Calculated properties

| Crystal | Space group | Method | Result |
|---|---|---|---|
| Ni2Pt9Au intermetallic | P4/mmm | DFT (r2SCAN) | nearest neighbours (Ni–Pt) 2.70 Å; nearest neighbours (Pt–Pt) 2.71 Å; nearest neighbours (Pt–Au) 2.75 Å |
| ZrV8W3 intermetallic | P3m1 | DFT (r2SCAN) | nearest neighbours (V–V) 2.44 Å; nearest neighbours (V–W) 2.81 Å; nearest neighbours (Zr–V) 2.93 Å |
| Sr8TlIn2 intermetallic | C2/m | DFT (r2SCAN) | nearest neighbours (Sr–In) 3.38 Å; nearest neighbours (Sr–Tl) 3.48 Å |
| Cu5Te2S2 | C2/m | DFT (r2SCAN) | nearest neighbours (Cu–S) 2.13 Å; nearest neighbours (Cu–Te) 2.54 Å |
| NaSr2InBr6 | R3 | r2SCAN+rVV10 | nearest neighbours (Na–Br) 2.96 Å; nearest neighbours (Sr–Br) 3.00 Å; nearest neighbours (In–Br) 3.18 Å |
| calcium metasilicate (CaSiO3) | P21/m | DFT (r2SCAN) | nearest neighbours (Si–O) 1.59 Å; nearest neighbours (Ca–O) 2.23 Å |
| copper palladium oxide CuPd2O5 | C2/c | r2SCAN+U | nearest neighbours (Cu–O) 1.80 Å; nearest neighbours (Pd–O) 1.94 Å |
| HfFeNiAl intermetallic | F-43m | DFT (r2SCAN) | nearest neighbours (Fe–Al) 2.62 Å; nearest neighbours (Hf–Fe) 2.62 Å; nearest neighbours (Hf–Ni) 2.62 Å |
| C11H13N5O5 | P1 | r2SCAN+rVV10 | nearest neighbours (H–O) 0.98 Å; nearest neighbours (H–N) 1.02 Å; nearest neighbours (C–H) 1.08 Å; nearest neighbours (C–O) 1.23 Å; nearest neighbours (C–N) 1.30 Å; nearest neighbours (C–C) 1.40 Å |
| Zr3Al5 intermetallic | I4/mmm | DFT (r2SCAN) | nearest neighbours (Zr–Al) 2.89 Å |
| lithium hexafluorotantalate (LiTaF6) | Fm-3m | DFT (r2SCAN) | nearest neighbours (Ta–F) 1.90 Å; nearest neighbours (Li–F) 2.01 Å |
| YMg9Cu3 intermetallic | C2/m | DFT (r2SCAN) | nearest neighbours (Cu–Cu) 2.71 Å; nearest neighbours (Mg–Cu) 2.71 Å; nearest neighbours (Y–Mg) 3.35 Å |
| Ta4GeC2P | P-6m2 | DFT (r2SCAN) | nearest neighbours (Ta–C) 2.20 Å; nearest neighbours (Ta–P) 2.56 Å; nearest neighbours (Ta–Ge) 2.68 Å |
| sodium thallium silver fluoride NaTl2AgF6 | R3 | DFT (r2SCAN) | nearest neighbours (Tl–F) 2.16 Å; nearest neighbours (Na–F) 2.28 Å; nearest neighbours (Ag–F) 2.39 Å |
| NbNiZn2 | P4/mmm | DFT (r2SCAN) | nearest neighbours (Ni–Zn) 2.47 Å; nearest neighbours (Nb–Zn) 2.80 Å |
| HfZr5Ru6 intermetallic | Immm | DFT (r2SCAN) | nearest neighbours (Hf–Ru) 2.81 Å; nearest neighbours (Zr–Ru) 2.81 Å |